DFT results

TASK on r²SCAN geometries gives the F-43m phase of AlAs with C-for-As substitution at 6.25% of the As positions (doping level 1.4×10²¹ cm⁻³) (periodic array of neutral dopants, at the undoped r2SCAN lattice, no spin-orbit coupling) (remark: not checked against measurements) a dopant scattering potential for holes (rms matrix element times cell volume, between states 0.78 Å⁻¹ apart and 0.18 eV from the band edge) of 63 eV Å³.
HSE06 on r²SCAN geometries predicts that the F-43m phase of AlP with Zn-for-Al substitution at 6.25% of the Al positions (doping level 1.5×10²¹ cm⁻³) (periodic array of neutral dopants, at the undoped r2SCAN lattice, no spin-orbit coupling) (remark: not checked against measurements) has a dopant scattering potential for holes (rms matrix element times cell volume, between states 0.81 Å⁻¹ apart and 0.16 eV from the band edge) of 82 eV Å³.
r²SCAN predicts that Si-substituted AlSb (F-43m, 1.56% Si occupancy on the Sb site, 2.7×10²⁰ cm⁻³) (periodic array of neutral dopants, at the undoped r2SCAN+rVV10 lattice, no spin-orbit coupling) (remark: not checked against measurements) has a dopant scattering potential for holes (rms matrix element times cell volume, between states 0.44 Å⁻¹ apart and 0.16 eV from the band edge) of 33 eV Å³.
TASK on r²SCAN geometries gives the F-43m phase of InAs with Ca-for-In substitution at 6.25% of the In positions (doping level 1.1×10²¹ cm⁻³) (periodic array of neutral dopants, at the undoped r2SCAN+rVV10 lattice, no spin-orbit coupling) (remark: not checked against measurements) a dopant scattering potential for holes (rms matrix element times cell volume, between states 0.73 Å⁻¹ apart and 0.26 eV from the band edge) of 33 eV Å³.